First-principles data

mBEEF predicts that BeCd4Te5 in I-4 has a volume of 32.3 Å³ per atom. PBEsol gives Ru5Si in No. 10 a computed band gap of 0.00 eV. PBEsol gives Ag6In in No. 12 (remark: without LO-TO splitting) a highest zone-center phonon of 157 cm⁻¹. r2SCAN gives MnSnS4 in No. 10 (+4.5% shear, axes [010] and [001]) a magnetic moment of 0.50 μB per atom. PET-OMAD-S (machine-learned potential) predicts that LaCu4In in Cmmm has a lowest optical phonon at the zone centre (negative if imaginary) of 54.73 cm⁻¹. PBEsol predicts that YGe3 in No. 221 has a density of states within about 0.2 eV of the Fermi level of 0.510 states/eV per atom, a shear modulus (Hill average) of 33.04 GPa, a Young's modulus (Hill average) of 87.29 GPa, an elastic constant C11 of 108.5 GPa, an elastic constant C12 of 67.70 GPa and an elastic constant C44 of 45.61 GPa. LDA gives Cd2HgSeTe2 in No. 44 a bulk modulus of 50 GPa. AM05 predicts that Sr2PbSe3 in No. 164 has a formation energy of -1.52 eV per atom. PBEsol predicts that LaYPdZn in No. 38 has a Poisson's ratio (Hill average) of 0.386, a longitudinal speed of sound in a polycrystal of 3.546 km/s, a transverse speed of sound in a polycrystal of 1.527 km/s and an elastic Debye temperature of 178.7 K. r2SCAN+SOC gives Sr2Ga2Si2PN5 in P1 a computed band gap of 2.85 eV. r2SCAN gives Ni5Al3 in Cmmm (+1% biaxial strain in the (100) plane) (remark: without LO-TO splitting) a highest zone-center phonon of 406 cm⁻¹. WC predicts that CaNiGa2 in No. 63 has a density of states within about 0.2 eV of the Fermi level of 0.458 states/eV per atom. DD-r2SCANH predicts that Ca2PbCl6 in No. 12 (in the Ca2PbBr6 lattice) has a computed smallest direct gap of 6.738 eV. MACE-MPA-0 (machine-learned potential) predicts that Si3GeSn2 in No. 156 has a formation energy of 0.13 eV per atom. LDA gives MgZnZr2Rh2 in No. 74 a volume of 16.2 Å³ per atom. PBEsol+D3(BJ) gives HSF in P212121 (remark: doubtful: it relaxed to a cell whose proportions differ from the given one's by over 8%) a computed band gap of 2.11 eV.